First-principles data

Cu₃AsSe₃S (#160) (at the lattice parameters of Cu₃TaSe₃S) was studied in PBEsol, where its mean distance to the nearest neighbour equals 2.384 Å and its mean distance from the As site to its 4 nearest neighbours equals 2.412 Å.
Zn₂NI (#156) was studied in PET-OMAD-S+D3(BJ) (machine-learned potential), where its shear modulus (Hill average) equals 14.24 GPa, its Young's modulus (Hill average) equals 39.50 GPa, its elastic constant C11 equals 140.1 GPa, its elastic constant C12 equals 51.45 GPa, its elastic constant C13 equals 19.42 GPa and its elastic constant C33 equals 87.07 GPa.